Calculations on Sc2HfMn in P4/mmm with WC yield a net magnetization of 0.41 Bohr magnetons per atom.